Relaxed structures from a DFT study of these cases:
- a 2-atom Pd cluster on bare β-Si3N4(0001)
- a single Pd adatom on bare β-Si3N4(0001)
- a 3-atom Pd cluster on bare β-Si3N4(0001)
- a 4-atom Pd cluster on bare β-Si3N4(0001)
- a 5-atom Pd cluster on bare β-Si3N4(0001)
- a 6-atom Pd cluster on bare β-Si3N4(0001)

They can include metastable forms and reference structures, such as a clean host or a free molecule. Learned potentials proposed many of the starting structures, and made any amorphous part.

A slab (H18N60Pd4Si45), relaxed in rev-vdW-DF2 with the first 60 atoms held:
127
Lattice="13.1581 0 0 -6.5791 11.3953 0 0 0 25.8" pbc="T T F"
H 10.907 0.976 2
H 6.859 1.36 2
H 1.971 1.461 2
H 4.328 4.775 2
H 0.28 5.159 2
H 8.55 5.26 2
H -2.251 8.573 2
H 6.859 8.957 2
H 1.971 9.058 2
H 4.547 1.866 2.36
H -0.658 2.726 2.36
H 9.269 3.005 2.36
H -2.032 5.664 2.36
H 5.922 6.525 2.36
H 2.69 6.803 2.36
H 4.547 9.463 2.36
H -0.657 10.323 2.36
H -3.889 10.601 2.36
N 8.772 0 3.197
Si 10.487 0.212 3.197
Si 7.731 1.379 3.197
Si 1.52 2.207 3.197
N -0.204 2.392 3.197
N 4.609 2.426 3.197
N 8.752 2.779 3.197
N 2.193 3.798 3.197
Si 3.908 4.011 3.197
Si 1.152 5.177 3.197
Si 8.099 6.006 3.197
N -1.97 6.225 3.197
N 6.376 6.19 3.197
N 2.173 6.577 3.197
N -4.386 7.597 3.197
Si -2.672 7.809 3.197
Si 7.731 8.975 3.197
Si 1.52 9.804 3.197
N -0.204 9.989 3.197
N 4.609 10.023 3.197
N -4.406 10.375 3.197
N 4.386 0 4.649
N 10.985 1.02 4.649
N 1.97 1.372 4.649
N 6.782 1.406 4.649
Si 5.059 1.591 4.649
Si -1.152 2.42 4.649
Si 9.251 3.586 4.649
N -2.193 3.798 4.649
N 4.406 4.818 4.649
N 0.203 5.205 4.649
N 8.549 5.171 4.649
Si -1.52 5.39 4.649
Si 5.427 6.218 4.649
Si 2.672 7.384 4.649
N 4.386 7.597 4.649
N -2.173 8.617 4.649
N 1.97 8.969 4.649
N 6.782 9.003 4.649
Si 5.059 9.188 4.649
Si -1.152 10.017 4.649
Si -3.908 11.183 4.649
N 8.793 0.005 6.141
Si 10.52 0.184 6.1
Si 7.744 1.393 6.083
Si 1.483 2.198 6.095
N -0.245 2.344 6.144
N 4.655 2.421 6.122
N 8.734 2.817 6.122
N 2.199 3.777 6.128
Si 3.922 3.99 6.085
Si 1.177 5.189 6.085
Si 8.082 6.009 6.087
N -1.956 6.209 6.116
N 6.354 6.152 6.121
N 2.192 6.587 6.104
N 8.762 7.611 6.145
Si -2.658 7.793 6.108
Si 7.734 9.012 6.098
Si 1.492 9.807 6.098
N -0.229 10.003 6.111
N 4.667 10.005 6.146
N -4.431 10.432 6.136
N 0.248 5.15 7.512
N 1.948 8.992 7.529
N 4.366 0.02 7.597
N 10.965 0.969 7.624
N 6.801 1.306 7.554
N 1.948 1.424 7.604
Si 5.077 1.596 7.648
Si 9.229 3.596 7.65
N 10.95 3.79 7.601
N 4.327 4.838 7.566
N 8.629 5.24 7.565
Si -1.476 5.376 7.603
Si 5.435 6.193 7.65
Si 2.658 7.398 7.602
N 4.39 7.575 7.6
N -2.204 8.611 7.554
N 6.822 8.964 7.609
Si -1.185 10.027 7.597
Si -1.18 2.409 7.671
Si 5.075 9.152 7.671
Si -3.924 11.209 7.671
Si 7.936 1.412 8.819
Si 3.858 3.789 8.823
Si 7.974 6.185 8.823
Si -5.148 9.027 8.85
Si 1.359 2.399 8.873
Si 3.792 11.336 8.865
N 4.633 2.395 9.072
N -0.258 2.524 9.144
N 8.769 2.779 9.058
Si 1.092 5.251 9.06
N -1.84 6.225 9.074
N 6.375 6.218 9.06
N 2.148 6.594 9.052
Si -2.489 7.789 9.082
Si 1.42 9.649 9.084
N 4.508 9.884 9.138
N -0.249 10.027 9.055
N -4.344 10.408 9.112
N 2.205 3.831 9.309
N -4.298 7.589 9.315
N 2.13 11.347 9.302
Pd 0.192 7.423 9.829
Pd -0.788 4.583 10.12
Pd 2.907 8.38 10.18
Pd -1.589 9.335 10.472

A slab (H18N60Pd4Si45, net moment 2 μB), relaxed in PBEsol with the first 60 atoms held:
127
Lattice="13.1581 0 0 -6.5791 11.3953 0 0 0 25.8" pbc="T T F"
H 10.907 0.976 2
H 6.859 1.36 2
H 1.971 1.461 2
H 4.328 4.775 2
H 0.28 5.159 2
H 8.55 5.26 2
H -2.251 8.573 2
H 6.859 8.957 2
H 1.971 9.058 2
H 4.547 1.866 2.36
H -0.658 2.726 2.36
H 9.269 3.005 2.36
H -2.032 5.664 2.36
H 5.922 6.525 2.36
H 2.69 6.803 2.36
H 4.547 9.463 2.36
H -0.657 10.323 2.36
H -3.889 10.601 2.36
N 8.772 0 3.197
Si 10.487 0.212 3.197
Si 7.731 1.379 3.197
Si 1.52 2.207 3.197
N -0.204 2.392 3.197
N 4.609 2.426 3.197
N 8.752 2.779 3.197
N 2.193 3.798 3.197
Si 3.908 4.011 3.197
Si 1.152 5.177 3.197
Si 8.099 6.006 3.197
N -1.97 6.225 3.197
N 6.376 6.19 3.197
N 2.173 6.577 3.197
N -4.386 7.597 3.197
Si -2.672 7.809 3.197
Si 7.731 8.975 3.197
Si 1.52 9.804 3.197
N -0.204 9.989 3.197
N 4.609 10.023 3.197
N -4.406 10.375 3.197
N 4.386 0 4.649
N 10.985 1.02 4.649
N 1.97 1.372 4.649
N 6.782 1.406 4.649
Si 5.059 1.591 4.649
Si -1.152 2.42 4.649
Si 9.251 3.586 4.649
N -2.193 3.798 4.649
N 4.406 4.818 4.649
N 0.203 5.205 4.649
N 8.549 5.171 4.649
Si -1.52 5.39 4.649
Si 5.427 6.218 4.649
Si 2.672 7.384 4.649
N 4.386 7.597 4.649
N -2.173 8.617 4.649
N 1.97 8.969 4.649
N 6.782 9.003 4.649
Si 5.059 9.188 4.649
Si -1.152 10.017 4.649
Si -3.908 11.183 4.649
N 8.786 0.006 6.149
Si 10.518 0.197 6.117
Si 7.751 1.403 6.078
Si 1.49 2.187 6.117
N -0.232 2.373 6.112
N 4.654 2.416 6.118
N 8.738 2.822 6.117
N 2.191 3.783 6.149
Si 3.918 3.981 6.079
Si 1.158 5.189 6.08
Si 8.067 6.012 6.079
N -1.929 6.232 6.108
N 6.345 6.157 6.118
N 2.146 6.609 6.108
N 8.76 7.606 6.149
Si -2.664 7.798 6.08
Si 7.728 9.011 6.117
Si 1.506 9.804 6.08
N -0.218 9.949 6.108
N 4.64 10.008 6.112
N -4.408 10.41 6.112
N 0.216 5.12 7.547
N -2.253 8.648 7.547
N 2.037 9.022 7.547
N 4.443 0.013 7.551
N 10.983 1.02 7.605
N 1.97 1.373 7.605
N 6.834 1.357 7.558
Si 5.107 1.595 7.639
Si -1.202 2.478 7.584
Si 9.223 3.625 7.639
N 10.926 3.841 7.551
N 4.337 4.799 7.558
N 8.566 5.24 7.558
Si -1.516 5.414 7.638
Si 5.407 6.175 7.639
Si 2.648 7.376 7.638
N 4.369 7.541 7.551
N 6.783 9.002 7.605
Si 5.034 9.115 7.584
Si -1.133 10.001 7.638
Si -3.832 11.197 7.584
Si 7.971 1.484 8.815
Si 3.878 3.751 8.815
Si 1.381 5.201 8.792
Si 7.888 6.161 8.815
Si -2.766 7.599 8.792
Si 1.384 9.991 8.792
Si 10.529 0.1 9.004
Si 1.401 2.226 9.004
N -0.225 2.663 8.963
N -1.975 6.217 9.046
N 2.182 6.577 9.047
Si 7.806 9.069 9.004
N 4.385 9.87 8.963
N -0.208 9.997 9.047
N -4.161 10.258 8.963
N 4.649 2.359 9.073
N 8.791 2.847 9.073
N 6.297 6.189 9.074
N 8.782 0.041 9.305
N 2.224 3.769 9.305
N 8.731 7.585 9.305
Pd -0.158 1.49 10.599
Pd 5.368 10.514 10.598
Pd -5.21 10.788 10.598
Pd 0 0 12.627

A slab (H18N60Pd4Si45, net moment 2 μB), relaxed in rev-vdW-DF2 with the first 60 atoms held:
127
Lattice="13.1581 0 0 -6.5791 11.3953 0 0 0 25.8" pbc="T T F"
H 10.907 0.976 2
H 6.859 1.36 2
H 1.971 1.461 2
H 4.328 4.775 2
H 0.28 5.159 2
H 8.55 5.26 2
H -2.251 8.573 2
H 6.859 8.957 2
H 1.971 9.058 2
H 4.547 1.866 2.36
H -0.658 2.726 2.36
H 9.269 3.005 2.36
H -2.032 5.664 2.36
H 5.922 6.525 2.36
H 2.69 6.803 2.36
H 4.547 9.463 2.36
H -0.657 10.323 2.36
H -3.889 10.601 2.36
N 8.772 0 3.197
Si 10.487 0.212 3.197
Si 7.731 1.379 3.197
Si 1.52 2.207 3.197
N -0.204 2.392 3.197
N 4.609 2.426 3.197
N 8.752 2.779 3.197
N 2.193 3.798 3.197
Si 3.908 4.011 3.197
Si 1.152 5.177 3.197
Si 8.099 6.006 3.197
N -1.97 6.225 3.197
N 6.376 6.19 3.197
N 2.173 6.577 3.197
N -4.386 7.597 3.197
Si -2.672 7.809 3.197
Si 7.731 8.975 3.197
Si 1.52 9.804 3.197
N -0.204 9.989 3.197
N 4.609 10.023 3.197
N -4.406 10.375 3.197
N 4.386 0 4.649
N 10.985 1.02 4.649
N 1.97 1.372 4.649
N 6.782 1.406 4.649
Si 5.059 1.591 4.649
Si -1.152 2.42 4.649
Si 9.251 3.586 4.649
N -2.193 3.798 4.649
N 4.406 4.818 4.649
N 0.203 5.205 4.649
N 8.549 5.171 4.649
Si -1.52 5.39 4.649
Si 5.427 6.218 4.649
Si 2.672 7.384 4.649
N 4.386 7.597 4.649
N -2.173 8.617 4.649
N 1.97 8.969 4.649
N 6.782 9.003 4.649
Si 5.059 9.188 4.649
Si -1.152 10.017 4.649
Si -3.908 11.183 4.649
N 8.787 0.006 6.15
Si 10.521 0.196 6.122
Si 7.751 1.404 6.085
Si 1.488 2.186 6.122
N -0.235 2.37 6.12
N 4.654 2.415 6.123
N 8.74 2.823 6.123
N 2.191 3.783 6.15
Si 3.92 3.98 6.085
Si 1.159 5.192 6.086
Si 8.066 6.011 6.085
N -1.928 6.229 6.115
N 6.343 6.157 6.123
N 2.149 6.611 6.115
N 8.759 7.607 6.15
Si -2.663 7.796 6.086
Si 7.728 9.013 6.122
Si 1.503 9.804 6.085
N -0.221 9.951 6.115
N 4.644 10.007 6.12
N -4.409 10.414 6.12
N 4.439 0.012 7.561
N 10.981 1.014 7.62
N 1.966 1.379 7.62
N 6.835 1.36 7.569
Si 5.109 1.594 7.648
Si -1.202 2.471 7.6
Si 9.223 3.627 7.648
N 10.928 3.839 7.561
N 4.339 4.796 7.569
N 0.225 5.128 7.559
N 8.563 5.24 7.569
Si -1.507 5.411 7.649
Si 5.405 6.174 7.648
Si 2.647 7.385 7.649
N 4.37 7.545 7.561
N -2.251 8.637 7.559
N 2.026 9.026 7.559
N 6.79 9.003 7.62
Si 5.04 9.12 7.6
Si -1.14 9.995 7.649
Si -3.839 11.2 7.599
Si 7.952 1.489 8.848
Si 3.892 3.764 8.848
Si 1.371 5.218 8.827
Si 7.893 6.143 8.848
Si -2.746 7.599 8.827
Si 1.375 9.973 8.827
Si 10.52 0.096 9.021
Si 1.402 2.237 9.021
N -0.224 2.664 8.979
Si 7.815 9.063 9.021
N 4.384 9.87 8.979
N -4.16 10.257 8.979
N 4.647 2.358 9.087
N 8.792 2.846 9.087
N -1.964 6.207 9.066
N 6.297 6.192 9.087
N 2.185 6.591 9.066
N -0.222 9.992 9.066
N 8.769 0.038 9.318
N 2.227 3.782 9.318
N 8.74 7.576 9.318
Pd -0.141 1.511 10.663
Pd 5.343 10.518 10.662
Pd -5.2 10.764 10.663
Pd 0 0 12.72

A slab (H18N60Pd5Si45), relaxed in r2SCAN+rVV10 with the first 60 atoms held:
128
Lattice="13.1581 0 0 -6.5791 11.3953 0 0 0 25.8" pbc="T T F"
H 10.907 0.976 2
H 6.859 1.36 2
H 1.971 1.461 2
H 4.328 4.775 2
H 0.28 5.159 2
H 8.55 5.26 2
H -2.251 8.573 2
H 6.859 8.957 2
H 1.971 9.058 2
H 4.547 1.866 2.36
H -0.658 2.726 2.36
H 9.269 3.005 2.36
H -2.032 5.664 2.36
H 5.922 6.525 2.36
H 2.69 6.803 2.36
H 4.547 9.463 2.36
H -0.657 10.323 2.36
H -3.889 10.601 2.36
N 8.772 0 3.197
Si 10.487 0.212 3.197
Si 7.731 1.379 3.197
Si 1.52 2.207 3.197
N -0.204 2.392 3.197
N 4.609 2.426 3.197
N 8.752 2.779 3.197
N 2.193 3.798 3.197
Si 3.908 4.011 3.197
Si 1.152 5.177 3.197
Si 8.099 6.006 3.197
N -1.97 6.225 3.197
N 6.376 6.19 3.197
N 2.173 6.577 3.197
N -4.386 7.597 3.197
Si -2.672 7.809 3.197
Si 7.731 8.975 3.197
Si 1.52 9.804 3.197
N -0.204 9.989 3.197
N 4.609 10.023 3.197
N -4.406 10.375 3.197
N 4.386 0 4.649
N 10.985 1.02 4.649
N 1.97 1.372 4.649
N 6.782 1.406 4.649
Si 5.059 1.591 4.649
Si -1.152 2.42 4.649
Si 9.251 3.586 4.649
N -2.193 3.798 4.649
N 4.406 4.818 4.649
N 0.203 5.205 4.649
N 8.549 5.171 4.649
Si -1.52 5.39 4.649
Si 5.427 6.218 4.649
Si 2.672 7.384 4.649
N 4.386 7.597 4.649
N -2.173 8.617 4.649
N 1.97 8.969 4.649
N 6.782 9.003 4.649
Si 5.059 9.188 4.649
Si -1.152 10.017 4.649
Si -3.908 11.183 4.649
Si 10.47 0.199 6.078
Si 7.74 1.386 6.085
Si 1.515 2.217 6.081
N -0.215 2.374 6.104
N 4.645 2.4 6.126
N 8.743 2.803 6.105
N 2.202 3.812 6.123
Si 3.936 3.979 6.097
Si 1.164 5.199 6.078
Si 8.069 6.02 6.084
N -1.906 6.22 6.127
N 6.349 6.186 6.109
N 2.136 6.629 6.117
N -4.36 7.589 6.105
Si -2.644 7.79 6.081
Si 7.766 8.988 6.064
Si 1.482 9.8 6.076
N -0.243 9.943 6.124
N 4.624 10.03 6.092
N -4.407 10.406 6.112
N 2.178 11.383 6.103
N 10.874 1.06 7.516
N 6.826 1.303 7.54
N 2.071 1.443 7.533
N 4.378 4.822 7.539
N 8.495 5.207 7.54
N 6.79 8.884 7.45
Si 5.093 9.172 7.537
Si 5.087 1.551 7.635
Si -1.186 2.41 7.579
Si 9.25 3.641 7.562
N -2.193 3.812 7.576
N 0.247 5.111 7.577
Si -1.489 5.386 7.648
Si 5.376 6.236 7.568
Si 2.643 7.41 7.632
N 4.352 7.61 7.561
N -2.252 8.622 7.577
N 2.046 9.053 7.559
Si -1.161 10.002 7.664
Si -3.955 11.175 7.651
N -2.222 11.371 7.662
Si 1.439 5.191 8.79
Si -2.796 7.557 8.78
Si 1.405 10.037 8.788
Si 1.405 2.264 8.866
Si 10.63 0.162 8.978
Si 7.801 1.454 8.968
N -0.231 2.359 8.995
N 4.764 2.444 9.05
N 8.797 2.822 9.012
Si 4.045 3.946 9.015
Si 8.01 5.953 9.045
N 2.224 6.574 9.04
Si 7.672 9.003 8.952
N -0.181 10.033 9.037
N 4.729 10.007 9.007
N -4.686 10.463 9.011
N -2.021 6.163 9.054
N 6.307 6.315 9.081
N 8.721 7.587 9.225
N 8.856 0.05 9.289
N 2.25 3.744 9.277
Pd 12.937 0.195 9.498
Pd 6.637 3.266 9.828
Pd 5.766 8.327 10.018
Pd 8.977 4.447 10.393
Pd 5.126 5.377 10.473

A slab (H18N60Pd5Si45), relaxed in r2SCAN+rVV10 with the first 60 atoms held:
128
Lattice="13.1581 0 0 -6.5791 11.3953 0 0 0 25.8" pbc="T T F"
H 10.907 0.976 2
H 6.859 1.36 2
H 1.971 1.461 2
H 4.328 4.775 2
H 0.28 5.159 2
H 8.55 5.26 2
H -2.251 8.573 2
H 6.859 8.957 2
H 1.971 9.058 2
H 4.547 1.866 2.36
H -0.658 2.726 2.36
H 9.269 3.005 2.36
H -2.032 5.664 2.36
H 5.922 6.525 2.36
H 2.69 6.803 2.36
H 4.547 9.463 2.36
H -0.657 10.323 2.36
H -3.889 10.601 2.36
N 8.772 0 3.197
Si 10.487 0.212 3.197
Si 7.731 1.379 3.197
Si 1.52 2.207 3.197
N -0.204 2.392 3.197
N 4.609 2.426 3.197
N 8.752 2.779 3.197
N 2.193 3.798 3.197
Si 3.908 4.011 3.197
Si 1.152 5.177 3.197
Si 8.099 6.006 3.197
N -1.97 6.225 3.197
N 6.376 6.19 3.197
N 2.173 6.577 3.197
N -4.386 7.597 3.197
Si -2.672 7.809 3.197
Si 7.731 8.975 3.197
Si 1.52 9.804 3.197
N -0.204 9.989 3.197
N 4.609 10.023 3.197
N -4.406 10.375 3.197
N 4.386 0 4.649
N 10.985 1.02 4.649
N 1.97 1.372 4.649
N 6.782 1.406 4.649
Si 5.059 1.591 4.649
Si -1.152 2.42 4.649
Si 9.251 3.586 4.649
N -2.193 3.798 4.649
N 4.406 4.818 4.649
N 0.203 5.205 4.649
N 8.549 5.171 4.649
Si -1.52 5.39 4.649
Si 5.427 6.218 4.649
Si 2.672 7.384 4.649
N 4.386 7.597 4.649
N -2.173 8.617 4.649
N 1.97 8.969 4.649
N 6.782 9.003 4.649
Si 5.059 9.188 4.649
Si -1.152 10.017 4.649
Si -3.908 11.183 4.649
N 8.778 0.008 6.136
Si 10.511 0.187 6.092
Si 7.749 1.406 6.075
Si 1.484 2.21 6.095
N -0.235 2.391 6.116
N 4.661 2.421 6.115
N 8.723 2.833 6.121
N 2.201 3.785 6.124
Si 3.921 3.991 6.077
Si 1.172 5.2 6.08
Si 8.054 6.009 6.072
N -1.968 6.222 6.088
N 6.33 6.154 6.123
N 2.167 6.613 6.108
N 8.75 7.593 6.106
Si -2.686 7.781 6.066
Si 7.737 8.99 6.096
Si 1.52 9.803 6.079
N -0.203 9.969 6.1
N 4.632 10.003 6.119
N -4.396 10.394 6.113
N 4.426 0.017 7.546
N 10.949 1.042 7.529
N 0.193 5.129 7.471
N -2.23 8.611 7.49
N 1.894 1.362 7.56
N 6.833 1.351 7.572
Si 5.099 1.608 7.633
Si -1.224 2.47 7.561
Si 9.217 3.646 7.633
N 10.923 3.849 7.572
N 4.321 4.806 7.564
N 8.582 5.261 7.557
Si -1.51 5.442 7.591
N 4.361 7.585 7.624
N 2.019 9.024 7.567
N 6.822 8.988 7.557
Si 5.071 9.158 7.625
Si -1.165 9.976 7.568
Si -3.858 11.228 7.552
Si 5.391 6.194 7.658
Si 2.634 7.344 7.672
Si 8.003 1.459 8.797
Si 3.756 3.758 8.779
Si 7.919 6.243 8.78
Si 1.372 9.966 8.807
Si 10.604 0.172 8.998
N 4.556 2.371 9.035
Si 1.112 5.207 8.961
N 6.338 6.206 9.045
N -1.907 6.285 9.045
N 2.095 6.518 9.015
Si -2.633 7.799 8.991
Si 7.73 9.105 9.038
N -0.244 9.943 9.045
N 4.666 10.027 9.039
Si 1.401 2.115 9.062
N -0.304 2.522 9.09
N 8.808 2.825 9.059
N -4.181 10.35 9.068
N 2.112 3.729 9.245
N 8.805 0.003 9.272
N -4.401 7.658 9.259
Pd -0.865 4.549 9.975
Pd -2.244 9.857 9.984
Pd 6.434 10.751 10.009
Pd 2.186 0.449 10.455
Pd 11.632 1.656 10.453

A slab (H18N60Pd5Si45), relaxed in r2SCAN+rVV10 with the first 60 atoms held:
128
Lattice="13.1581 0 0 -6.5791 11.3953 0 0 0 25.8" pbc="T T F"
H 10.907 0.976 2
H 6.859 1.36 2
H 1.971 1.461 2
H 4.328 4.775 2
H 0.28 5.159 2
H 8.55 5.26 2
H -2.251 8.573 2
H 6.859 8.957 2
H 1.971 9.058 2
H 4.547 1.866 2.36
H -0.658 2.726 2.36
H 9.269 3.005 2.36
H -2.032 5.664 2.36
H 5.922 6.525 2.36
H 2.69 6.803 2.36
H 4.547 9.463 2.36
H -0.657 10.323 2.36
H -3.889 10.601 2.36
N 8.772 0 3.197
Si 10.487 0.212 3.197
Si 7.731 1.379 3.197
Si 1.52 2.207 3.197
N -0.204 2.392 3.197
N 4.609 2.426 3.197
N 8.752 2.779 3.197
N 2.193 3.798 3.197
Si 3.908 4.011 3.197
Si 1.152 5.177 3.197
Si 8.099 6.006 3.197
N -1.97 6.225 3.197
N 6.376 6.19 3.197
N 2.173 6.577 3.197
N -4.386 7.597 3.197
Si -2.672 7.809 3.197
Si 7.731 8.975 3.197
Si 1.52 9.804 3.197
N -0.204 9.989 3.197
N 4.609 10.023 3.197
N -4.406 10.375 3.197
N 4.386 0 4.649
N 10.985 1.02 4.649
N 1.97 1.372 4.649
N 6.782 1.406 4.649
Si 5.059 1.591 4.649
Si -1.152 2.42 4.649
Si 9.251 3.586 4.649
N -2.193 3.798 4.649
N 4.406 4.818 4.649
N 0.203 5.205 4.649
N 8.549 5.171 4.649
Si -1.52 5.39 4.649
Si 5.427 6.218 4.649
Si 2.672 7.384 4.649
N 4.386 7.597 4.649
N -2.173 8.617 4.649
N 1.97 8.969 4.649
N 6.782 9.003 4.649
Si 5.059 9.188 4.649
Si -1.152 10.017 4.649
Si -3.908 11.183 4.649
Si 10.495 0.192 6.072
Si 7.747 1.393 6.089
Si 1.497 2.21 6.072
N -0.227 2.35 6.111
N 4.621 2.41 6.101
N 8.759 2.797 6.099
N 2.182 3.807 6.122
Si 3.912 3.989 6.09
Si 1.165 5.213 6.079
Si 8.078 6.014 6.088
N -1.913 6.213 6.125
N 6.356 6.188 6.1
N 2.155 6.632 6.124
N -4.374 7.604 6.121
Si -2.647 7.78 6.079
Si 7.744 8.994 6.072
Si 1.482 9.798 6.079
N -0.242 9.945 6.124
N 4.657 10.024 6.111
N -4.431 10.417 6.111
N 2.192 11.382 6.122
N 10.885 1.052 7.544
N 2.047 1.443 7.543
N 6.804 1.353 7.522
N 4.351 4.824 7.523
N 8.584 5.218 7.52
N 6.805 8.902 7.544
Si 5.07 1.549 7.567
Si -1.152 2.396 7.633
Si 9.28 3.617 7.566
N -2.167 3.793 7.586
N 0.256 5.165 7.575
Si -1.485 5.373 7.649
Si 5.387 6.229 7.567
Si 2.667 7.423 7.649
N 4.377 7.622 7.586
N -2.234 8.59 7.574
N 1.98 9.035 7.574
Si 5.079 9.2 7.633
Si -1.183 9.992 7.648
Si -3.927 11.195 7.633
N -2.21 11.374 7.586
Si 1.376 2.391 8.777
Si 1.428 5.241 8.806
Si -2.754 7.539 8.806
Si -5.196 9.011 8.777
Si 1.326 10.01 8.806
Si 3.82 11.39 8.777
Si 7.689 1.496 9.033
N -0.21 2.389 9.025
N 4.636 2.402 8.992
N 8.754 2.814 8.988
Si 4.033 3.987 9.034
Si 8.021 5.914 9.033
N 6.346 6.179 8.989
N 4.616 10.019 9.026
N -4.407 10.386 9.026
N -1.99 6.144 9.072
N 2.248 6.603 9.071
N -0.263 10.037 9.07
N 8.749 0.044 9.267
N 2.243 3.796 9.267
Pd 6.594 3.81 9.287
N 8.746 7.559 9.266
Pd 8.958 4.427 10.448
Pd 5.938 1.476 10.461
Pd 4.878 5.521 10.459
Pd 6.612 3.807 11.836

A slab (H18N60Pd5Si45), relaxed in PBEsol with the first 60 atoms held:
128
Lattice="13.1581 0 0 -6.5791 11.3953 0 0 0 25.8" pbc="T T F"
H 10.907 0.976 2
H 6.859 1.36 2
H 1.971 1.461 2
H 4.328 4.775 2
H 0.28 5.159 2
H 8.55 5.26 2
H -2.251 8.573 2
H 6.859 8.957 2
H 1.971 9.058 2
H 4.547 1.866 2.36
H -0.658 2.726 2.36
H 9.269 3.005 2.36
H -2.032 5.664 2.36
H 5.922 6.525 2.36
H 2.69 6.803 2.36
H 4.547 9.463 2.36
H -0.657 10.323 2.36
H -3.889 10.601 2.36
N 8.772 0 3.197
Si 10.487 0.212 3.197
Si 7.731 1.379 3.197
Si 1.52 2.207 3.197
N -0.204 2.392 3.197
N 4.609 2.426 3.197
N 8.752 2.779 3.197
N 2.193 3.798 3.197
Si 3.908 4.011 3.197
Si 1.152 5.177 3.197
Si 8.099 6.006 3.197
N -1.97 6.225 3.197
N 6.376 6.19 3.197
N 2.173 6.577 3.197
N -4.386 7.597 3.197
Si -2.672 7.809 3.197
Si 7.731 8.975 3.197
Si 1.52 9.804 3.197
N -0.204 9.989 3.197
N 4.609 10.023 3.197
N -4.406 10.375 3.197
N 4.386 0 4.649
N 10.985 1.02 4.649
N 1.97 1.372 4.649
N 6.782 1.406 4.649
Si 5.059 1.591 4.649
Si -1.152 2.42 4.649
Si 9.251 3.586 4.649
N -2.193 3.798 4.649
N 4.406 4.818 4.649
N 0.203 5.205 4.649
N 8.549 5.171 4.649
Si -1.52 5.39 4.649
Si 5.427 6.218 4.649
Si 2.672 7.384 4.649
N 4.386 7.597 4.649
N -2.173 8.617 4.649
N 1.97 8.969 4.649
N 6.782 9.003 4.649
Si 5.059 9.188 4.649
Si -1.152 10.017 4.649
Si -3.908 11.183 4.649
N 8.779 0.009 6.149
Si 10.514 0.192 6.102
Si 7.743 1.403 6.083
Si 1.487 2.206 6.106
N -0.234 2.393 6.121
N 4.665 2.425 6.12
N 8.716 2.833 6.126
N 2.205 3.783 6.138
Si 3.925 3.996 6.086
Si 1.173 5.196 6.084
Si 8.055 6.006 6.079
N -1.97 6.222 6.092
N 6.329 6.154 6.13
N 2.167 6.613 6.113
N 8.749 7.591 6.114
Si -2.689 7.782 6.07
Si 7.733 8.988 6.104
Si 1.525 9.8 6.09
N -0.201 9.969 6.107
N 4.635 10.004 6.127
N -4.396 10.392 6.12
N 4.427 0.02 7.542
N 10.953 1.049 7.542
N 0.188 5.12 7.474
N -2.227 8.605 7.499
N 6.828 1.344 7.587
N 1.879 1.355 7.578
Si 5.091 1.616 7.643
Si -1.223 2.482 7.569
Si 9.208 3.638 7.642
N 10.913 3.854 7.567
N 4.324 4.813 7.577
N 8.585 5.262 7.569
Si -1.516 5.446 7.601
N 4.358 7.589 7.637
N 2.019 9.018 7.581
N 6.824 8.985 7.572
Si 5.071 9.165 7.641
Si -1.163 9.976 7.579
Si -3.86 11.225 7.565
Si 5.398 6.202 7.671
Si 2.631 7.332 7.685
Si 8.014 1.45 8.806
Si 3.735 3.761 8.787
Si 7.924 6.258 8.789
Si 1.373 9.964 8.827
Si 10.619 0.187 9.028
Si 1.096 5.195 8.976
N 2.098 6.503 9.037
Si -2.623 7.809 9.015
Si 1.398 2.097 9.1
N 4.535 2.365 9.055
N -0.317 2.569 9.126
N 8.819 2.823 9.084
N 6.337 6.229 9.072
N -1.894 6.281 9.08
Si 7.722 9.107 9.068
N -0.254 9.934 9.079
N 4.687 10.032 9.07
N -4.15 10.339 9.101
N 2.096 3.724 9.278
N -4.391 7.664 9.293
N 2.236 11.392 9.304
Pd -0.911 4.532 9.939
Pd -2.228 9.901 9.947
Pd 6.434 10.799 9.988
Pd 2.196 0.421 10.462
Pd 11.656 1.68 10.462
